DFT results

Compound & Space group & System & Functional & Remark & Result \\
\hline
NiBaS₃ & P6₃/mmc & - & TASK & doubtful: so small a gap may close between the k-points & computed VBM–CBM gap 0.09 eV \\
AlNbO4 & Cmmm & -1% biaxial strain in the (100) plane & PBEsol & - & mean atomic volume 10.1 Å3/atom \\
In₃ZnAl₂Pt₃Ba₃ & Cm & - & r2SCAN & - & ΔHf -0.72 eV atom⁻¹ \\
NaLaOSe & P4/nmm & - & HSE06 & - & computed smallest direct gap 3.720 eV \\
ZnNiF₄ & I-4 & - & PET-OMat-S (machine-learned potential) & without LO-TO splitting & highest phonon wavenumber at q = 0 (without LO–TO splitting) 521 cm^-1 \\
Nb₂Mg₂S₇ & C2/m & - & optB86b-vdW & doubtful: it includes the strain energy of another functional's geometry & ΔHf -1.02 eV atom⁻¹ \\
Cd₄HgSe₄Te & Imm2 & - & vdW-DF3-opt2 & - & mean atomic volume 30.4 Å3/atom \\
ZrTe2 & R-3m & - & LDA & without LO-TO splitting & highest phonon wavenumber at q = 0 (without LO–TO splitting) 227 cm^-1 \\
BiTeF & P6₃mc & - & PBEsol & doubtful: two programs disagree under PBEsol & isotropic average of the lattice thermal conductivity tensor at 300 K 1.764 W/m-K; 300 K lattice thermal conductivity (LTC) transverse to the c axis 2.344 W/m-K; average κL at 300 K (isotopically pure) 1.765 W/m-K \\
InZnPt₂Sr & I-4m2 & - & PBEsol & - & mean atomic volume 20.9 Å3/atom \\
TiZrHfS₆ & P3m1 & -1.5% uniaxial strain along [11-20] & rVV10 & - & strain energy 2.004 meV/atom; stress along the uniaxial loading direction (positive for tension) -1.983 GPa \\
CuNb₂CS₂ & P3m1 & - & PET-OMat-S (machine-learned potential) & - & softest optical mode frequency at q = 0 (negative if unstable) 83.02 cm^-1 \\
LiSrCuF6 & P312 & - & r2SCAN & - & ΔHf -2.90 eV atom⁻¹ \\
ZnPd₅As & P4/mmm & - & r2SCAN+D3(BJ)-ATM & - & density of states within about 0.2 eV of the Fermi energy 0.341 states/eV per atom \\
Ag₄Y₆CeLa & I4/mmm & - & LDA & doubtful & ΔE_mix vs. P4/mmm LaY₃Ag₂ and P4/mmm CeY₃Ag₂ 6.409 meV/atom \\
MgZr2Al & P4/mmm & - & BEEF-vdW & - & ΔHf -0.22 eV atom⁻¹ \\